When MgBe2Al2N4 (P-3m1) is calculated with HSE06, of the electrons alone, at long wavelengths, the birefringence is 0.070 and the refractive index is 2.113. When TiGaLaRaO₆ (#146) is calculated with r2SCANh, of the electrons alone, at long wavelengths, the birefringence is 0.034 and the refractive index is 2.204. We ran r2SCANh, of the electrons alone, at long wavelengths on GaAl$_3$O$_6$ (R-3, No. 148) and found that its birefringence is 0.014 and its refractive index is 1.787. We ran r2SCAN, of the electrons alone, at long wavelengths on Hf$_{15}$SiO$_{32}$ (I-42m, No. 121) and found that its birefringence is 0.083 and its refractive index is 2.142. We ran HSEsol, of the electrons alone, at long wavelengths on IrSiTe (P2$_1$/c, No. 14) and found that its birefringence is 0.284 and its refractive index is 3.843. When RbLuF$_4$ (Cmcm, No. 63) is calculated with r2SCAN, of the electrons alone, at long wavelengths, the birefringence is 0.008 and the refractive index is 1.403. We ran r2SCAN, of the electrons alone, at long wavelengths on orthorhombic perovskite SrPbO$_3$ and found that its birefringence is 0.033 and its refractive index is 2.398. When Bi$_2$ZnO$_4$ (P4$_2$/mbc, No. 135) is calculated with r2SCANh, of the electrons alone, at long wavelengths, the birefringence is 0.022 and the refractive index is 2.173. When Sr$_4$As$_2$O (I4/mmm, No. 139) is calculated with r2SCANh, of the electrons alone, at long wavelengths, the birefringence is 0.077 and the refractive index is 2.528. We ran B3LYP, of the electrons alone, at long wavelengths on In$_3$AlP$_4$ (P-43m, No. 215) and found that its birefringence is 0.000 and its refractive index is 2.967. When Na$_3$Li$_3$Lu$_4$O$_9$ (Cm, No. 8) is calculated with HSE06, of the electrons alone, at long wavelengths, the birefringence is 0.138 and the refractive index is 1.763. When Ag$_2$TaNbO$_6$ (R3, No. 146) is calculated with HSE06, of the electrons alone, at long wavelengths, the birefringence is 0.066 and the refractive index is 2.304. When B$_2$P$_2$O$_7$F$_2$ (P3, No. 143) is calculated with r2SCAN, of the electrons alone, at long wavelengths, the birefringence is 0.087 and the refractive index is 1.530. We ran HSE06, of the electrons alone, at long wavelengths on Pb$_4$Zr$_3$TiO$_{12}$ (Cm, No. 8) and found that its birefringence is 0.083 and its refractive index is 2.280. When CuAl$_4$O$_8$H$_3$ (P-6m2, No. 187) is calculated with r2SCAN, of the electrons alone, at long wavelengths, the birefringence is 0.074 and the refractive index is 1.887. As measured, CaTiO3 (Pnma) has a refractive index of 2.35 (average index). As measured, CaTiO3 (perovskite, orthorhombic, Pnma) has a size of the birefringence of 0.002 (single crystal, at 589 nm). We ran r2SCAN, of the electrons alone, at long wavelengths on CaTiO3 (R3c) and found that its birefringence is 0.088 and its refractive index is 2.286. Experimentally, TiO2 (phase not stated) has a refractive index of 2.9 (at 488 nm, 298 K). Experimentally, TiO2 (rutile, P42/mnm) has a size of the birefringence of 0.285. When TiO$_2$ (Pbcn, No. 60) is calculated with HSE06, of the electrons alone, at long wavelengths, the birefringence is 0.116 and the refractive index is 2.446. We ran r2SCAN, of the electrons alone, at long wavelengths on RbKBa$_2$Ti$_2$Nb$_2$O$_{12}$ (Pm, No. 6) and found that its birefringence is 0.116 and its refractive index is 2.248. We ran HSE06, on the structure from r2SCAN+U, of the electrons alone, at long wavelengths on AlCrO2(OH)2 (Pm) and found that its birefringence is 0.035 and its refractive index is 1.927. When Ca3WO6 (P21/c) is calculated with r2SCANh, of the electrons alone, at long wavelengths, the birefringence is 0.035 and the refractive index is 1.966. We ran r2SCANh, of the electrons alone, at long wavelengths on Ga$_4$Al$_2$P$_4$S$_3$ (Imm2, No. 44) and found that its birefringence is 0.120 and its refractive index is 2.573. We ran r2SCANh, of the electrons alone, at long wavelengths on TiW$_2$O$_8$ (C2/c, No. 15) and found that its birefringence is 0.140 and its refractive index is 2.210. When Nd$_2$Zr$_3$O$_9$ (P-1, No. 2) is calculated with r2SCAN, of the electrons alone, at long wavelengths, the birefringence is 0.030 and the refractive index is 2.136. We ran r2SCANh, of the electrons alone, at long wavelengths on BaAcGaTiO$_6$ (F-43m, No. 216) and found that its birefringence is 0.000 and its refractive index is 2.171.